First-principles data

HSE predicts that an O vacancy near the interface in HfO$_2$/SiO$_2$/Si(110) (0.1 Å into the amorphous HfO2 from interface 2, the first interface of SiO2 with HfO2, at a site bonded to 2 Hf + 1 Si) (remark: one site in one model) has a net spin magnetic moment in charge state +2 of 0.00 Bohr magnetons and a minimum hafnium–hafnium separation across the vacancy in the +2 charge state of 3.77 Å.

GGA-PBEsol gives the band of the Hf-O stretch of OH bonded to two Hf (mixed with the bend of OH bonded to two Hf; antisymmetric Hf-O stretch of O bonded to four Hf; the higher in wavenumber of 2 such; one mode per cell) at the reacting site after the step O-HfCl3* + H2O → O-HfCl2(OH)* + HCl (earlier: HfCl4 binds at O-H and loses Cl as HCl) on hydroxylated m-HfO$_2$(-111) with 2.3 terminal and 2.3 bridging OH groups per nm² (simulation cell of 1.3 nm²) (remark: such values missed their lab check in r2SCAN+rVV10; the product may have lower forms) a harmonic vibrational wavenumber ν̃ of 599 cm⁻¹.